La4RuAg2 (C2/m) / r²SCAN / Im ε_inter at ħω = 0.5 eV: 76 / Im ε_inter at ħω = 0.75 eV: 42 / Im ε_inter at ħω = 1 eV: 32 / Im ε_inter at ħω = 1.25 eV: 26 / Im ε_inter at ħω = 1.5 eV: 25 / Im ε_inter at ħω = 2 eV: 16
K2Co(H2P2O7)2·2H2O (P-1, triclinic) / r2SCAN+U / E(VB) − E(VB−1) in the spin channel of the valence-band maximum: 0.04 eV / energy distance to the opposite-spin VBM: 0.55 eV
La3IrPt2Ga3 (P-62m) / r²SCAN / bulk modulus B: 97 GPa
Sr6P3O2 (I4/mmm) / r2SCAN+rVV10 / V_zz at the O nucleus: 0.56 ×10²¹ V/m² / (V_xx − V_yy)/V_zz at the O site: 0.00 / O quadrupolar coupling constant C_Q (absolute value): 0.348 MHz / highest pure quadrupole resonance frequency of oxygen: 0.104 MHz
Zn2MnI6 (zinc manganese iodide) (C2/m, monoclinic) / r2SCAN+U+rVV10 / formation energy per atom: -0.69 eV per atom
Mg4NiIr (P4/mmm) / r²SCAN / Re(ε) at 633 nm: -2.5 / imaginary dielectric function ε_2(633 nm): 15
intermetallic Ba6Pt2Cu (C2/m, monoclinic) / r2SCAN+rVV10 / avg. Bader vol. (Ba): 45.9 Å³ / avg. Bader vol. (Pt): 43.9 Å³ / avg. Bader vol. (Cu): 41.0 Å³
AgNiAuF6 (silver nickel gold fluoride) (P-31c, trigonal) / r2SCAN+U / highest spin moment in any atom-centred sphere: 1.75 Bohr magnetons